Simulation summary

We ran the Bethe-Salpeter equation (on r²SCAN's bands) on MgAl2O4 spinel in No. 227 and found that its BSE binding energy of the lowest singlet exciton is 0.605 eV, its E(S_1) − E(T_1) is 96.5 meV, its lowest bright exciton oscillator strength for optimally polarised light is 8.38 per nm³, its total oscillator strength of the lowest bright exciton is 8.38 per nm³, its energy of the first non-dark singlet exciton relative to the lowest singlet is 0.000 meV and its first bright exciton energy above S_1 is 0.000 meV.
We ran r²SCAN, quasi-harmonic to first order on orthorhombic CaHfO3 and found that its r²SCAN linear thermal expansion coefficient α_c at room temperature is 12.2 ×10⁻⁶ K⁻¹. As measured, it has a linear thermal expansion coefficient of 7 10⁻⁶/K (283 to 1573 K).
We ran r²SCAN, from the optical spectrum on rhombohedral Cu5Ge in No. 155 and found that its ħω_p (Drude) is 6.39 eV.
We ran r2SCAN on A15 Zr3Au and found that its density ρ is 9.35 g/cc, its signed distance to the hull of all other phases (positive above) is -37 meV/atom, its cohesion energy is 5.50 eV atom⁻¹ and its electronic density of states at the Fermi level N(E_F) is 0.92 per eV per atom.
We ran Boltzmann equation in r²SCAN on zinc-blende AlAs and found that its fractional contribution of intermode tunnelling to κ_ph at room temperature from the phonon Boltzmann equation in r2SCAN is 0.32 %, its ratio of largest to smallest principal lattice thermal conductivity at room temperature from the phonon Boltzmann equation at the r²SCAN level is 1.00, its worst-direction phonon thermal conductivity k_ph at room temperature (Boltzmann transport, r2SCAN) is 101.92 W/m·K, its mean relative phonon linewidth at room temperature (r2SCAN) is 0.3 % and its average κ_L (r2SCAN, 300 K) is 101.92 W/m·K. As measured, AlAs (F-43m) has a thermal conductivity of 0.91 W/(cm K).
When Hf6ON2 in P-31m is calculated with r2SCAN, the intrinsic resistivity at 300 K is 44.0 micro-ohm cm.
We ran r2SCAN on orthorhombic Mn6CoOs(1 1 0) in No. 65 and found that its γ_surf is 2.20 J m⁻².
When monoclinic MnAs2Se4 in No. 12 is calculated with Boltzmann equation in r²SCAN+rVV10, the fractional contribution of intermode tunnelling to κ_ph at room temperature from the phonon Boltzmann equation in r2SCAN is 15.00 % and the mean phonon Γ/ω at room temperature (r2SCAN BTE) is 4.00 %.
We ran r2SCAN on CuBe2GaS4 in I-42m and found that its volume is 16.4 Å^3/atom.
When monoclinic CuIn2AsTe2 in No. 9 is calculated with r²SCAN+rVV10, the shear modulus of elasticity is 23 GPa and the Young's modulus of elasticity is 60 GPa.
When rhombohedral Zr2TaC in No. 166 is calculated with r2SCAN, the volume is 17.3 Å^3/atom.
We ran r²SCAN+rVV10 on the (321) surface of CsAu3Te3 in Pm-3n and found that its γ_surf is 0.33 J m⁻².
When orthorhombic DyMnGe in No. 62 is calculated with r2SCAN, the E_f is -0.71 eV atom⁻¹.
We ran r2SCAN on HfCu4Cd in F-43m and found that its shear modulus of elasticity is 75 GPa and its Young's modulus of elasticity is 191 GPa.
We ran r²SCAN+rVV10 on rhombohedral PbMg(CO3)2(0001) in No. 148 and found that its γ_surf is 0.58 J m⁻².
When orthorhombic GeBrF in No. 62 is calculated with AMSET (on r²SCAN's bands), the photodiode electron mobility μ_n is 7.7 cm² V⁻¹ s⁻¹ and the photodiode hole mobility μ_h is 2.7 cm² V⁻¹ s⁻¹.